Calculated properties

r2SCAN meta-GGA run on glassy InGaZnO₄, Ga atom (bonded to 5 O at 1.84 to 2.16 Å), defect-free, melt-quenched sample 6 (remark: such values missed their lab check; a learned potential made the glass) finished: NQCC C_Q for Ga-71 = -23.1 MHz, asymmetry parameter of the nuclear quadrupole interaction = 0.43